We ran r2SCAN on ordered BaIn<sub>2.5</sub>Al<sub>1.5</sub> in P-4m2, tetragonal (+1.5% biaxial strain in the (001) plane) and found that its elastic strain energy is 2.771 meV atom⁻¹ and its average in-plane stress (tensile positive) is 1.063 GPa.

When Y<sub>4</sub>Ag<sub>3</sub>Zn in P4/mmm, tetragonal (-1% biaxial strain in the (001) plane) is calculated with PET-MAD-S 1.6 (machine-learned potential), the elastic strain energy is 1.429 meV atom⁻¹ and the average in-plane stress (tensile positive) is -0.971 GPa.

When L12 CrPt3 in Pm-3m (+3% biaxial strain in the (110) plane) is calculated with CHGNet 0.3.0 (machine-learned potential), the elastic strain energy is 15.60 meV atom⁻¹ and the average in-plane stress (tensile positive) is 5.829 GPa.

When orthorhombic MoB (+1.6% uniaxial strain along [010]) is calculated with PET-MAD-S 1.6 (machine-learned potential), the elastic strain energy is 2.595 meV atom⁻¹ and the longitudinal stress in uniaxial tension (+) or compression (−) is 4.862 GPa.

When Ni<sub>2</sub>Ge in P6<sub>3</sub>/mmc, hexagonal (+1.6% uniaxial strain along [11-20]) is calculated with PET-OMAD-S (machine-learned potential), the elastic strain energy is 1.235 meV atom⁻¹ and the longitudinal stress in uniaxial tension (+) or compression (−) is 2.207 GPa.

We ran LDA on Mg<sub>6</sub>Si<sub>2</sub>NF in Fm-3m, cubic (+0.8% biaxial strain in the (111) plane) and found that its elastic strain energy is 0.873 meV atom⁻¹ and its average in-plane stress (tensile positive) is 1.251 GPa.

We ran MACE-MPA-0 (machine-learned potential) on Zr<sub>3</sub>Co<sub>2</sub>Cu in P4/mmm, tetragonal (+1% biaxial strain in the (001) plane, other dimensions held) and found that its elastic strain energy is 2.555 meV atom⁻¹ and its average in-plane stress (tensile positive) is 2.406 GPa.

When TaCu<sub>5</sub> in P-62m, hexagonal (+3% uniaxial strain along [0001], other dimensions held) is calculated with ADP (force field) (remark: doubtful: it relaxed to a cell whose proportions differ from the given one's by over 8%), the elastic strain energy is 9.968 meV atom⁻¹ and the longitudinal stress in uniaxial tension (+) or compression (−) is 7.337 GPa.

When ordered Sn<sub>0.5</sub>Si<sub>3.5</sub>Ge<sub>3</sub>C in R3m, rhombohedral (+1.6% biaxial strain in the (0001) plane) is calculated with PBEsol, the elastic strain energy is 5.740 meV atom⁻¹ and the average in-plane stress (tensile positive) is 3.004 GPa.

We ran PET-OMat-S (machine-learned potential) on La<sub>2</sub>NiSb in Pnma, orthorhombic (-1% uniaxial strain along [001]) and found that its elastic strain energy is 0.390 meV atom⁻¹ and its longitudinal stress in uniaxial tension (+) or compression (−) is -0.443 GPa.

When Li7TaO6 in R3 (+1.5% shear strain between [11-20] and [1-100]) is calculated with PET-MAD-S 1.6+D3(BJ) (machine-learned potential), the elastic strain energy is 0.367 meV atom⁻¹ and the shear stress is 0.871 GPa.

When MnPd4 in P-1 (-0.5% uniaxial strain along [010]) is calculated with PET-OMat-S (machine-learned potential), the elastic strain energy is 0.148 meV atom⁻¹ and the longitudinal stress in uniaxial tension (+) or compression (−) is -0.617 GPa.

When ordered In<sub>0.75</sub>Ga<sub>0.25</sub>As<sub>0.5</sub>Sb<sub>0.5</sub> in Fmm2, orthorhombic (+1.5% biaxial strain in the (001) plane, other dimensions held) is calculated with LDA, the elastic strain energy is 4.813 meV atom⁻¹ and the average in-plane stress (tensile positive) is 1.699 GPa.

When In<sub>3</sub>VO<sub>7</sub> in R3m, rhombohedral (+1% biaxial strain in the (0001) plane) is calculated with PBEsol, the elastic strain energy is 0.565 meV atom⁻¹ and the average in-plane stress (tensile positive) is 0.735 GPa.

When In<sub>5</sub>GaSb<sub>5</sub>As in P3m1, trigonal (+0.75% biaxial strain in the (0001) plane) is calculated with PBEsol, the elastic strain energy is 1.041 meV atom⁻¹ and the average in-plane stress (tensile positive) is 0.682 GPa.

When c-TiS<sub>2</sub> (-1.6% uniaxial strain along [001]) is calculated with r2SCAN, the elastic strain energy is 1.124 meV atom⁻¹ and the longitudinal stress in uniaxial tension (+) or compression (−) is -1.006 GPa.

We ran r2SCAN+D3(BJ) on TiBr2Cl in Amm2 (-1% biaxial strain in the (100) plane) and found that its elastic strain energy is 0.923 meV atom⁻¹ and its average in-plane stress (tensile positive) is -0.342 GPa.

We ran PBEsol on KVCl6 in F-43m (+2% uniaxial strain along [111], other dimensions held) and found that its elastic strain energy is 0.214 meV atom⁻¹ and its longitudinal stress in uniaxial tension (+) or compression (−) is 0.268 GPa.

When CsCuAs in C2/m (-1.5% biaxial strain in the (100) plane, other dimensions held) is calculated with r2SCAN+D3(BJ) (remark: doubtful: the k-mesh, or the interpolation on it, may be too coarse), the elastic strain energy is 3.203 meV atom⁻¹ and the average in-plane stress (tensile positive) is -1.089 GPa.

When BaAg<sub>2</sub>GeS<sub>3</sub>Se in P2<sub>1</sub>, monoclinic (-3% biaxial strain in the (100) plane, other dimensions held) is calculated with r2SCAN, the elastic strain energy is 16.55 meV atom⁻¹ and the average in-plane stress (tensile positive) is -3.674 GPa.

When AuAg<sub>8</sub> in I4/mmm, tetragonal (+1.5% biaxial strain in the (001) plane) is calculated with PET-MAD-S 1.6 (machine-learned potential), the elastic strain energy is 1.881 meV atom⁻¹ and the average in-plane stress (tensile positive) is 1.081 GPa.

We ran MEAM (force field) on Fe<sub>3</sub>Co<sub>2</sub> in P-3m1, trigonal (-1.5% biaxial strain in the (0001) plane) and found that its elastic strain energy is 7.046 meV atom⁻¹ and its average in-plane stress (tensile positive) is -5.898 GPa.

When ZrRuSi in P-62m (+4.5% uniaxial strain along [11-20]) is calculated with MACE-MPA-0 (machine-learned potential), the elastic strain energy is 20.20 meV atom⁻¹ and the longitudinal stress in uniaxial tension (+) or compression (−) is 8.840 GPa.

When Y2Si2O7 in P21/m (+6.75% shear strain between [001] and [010]) is calculated with PET-OMat-S (machine-learned potential), the elastic strain energy is 13.93 meV atom⁻¹ and the shear stress is 4.954 GPa.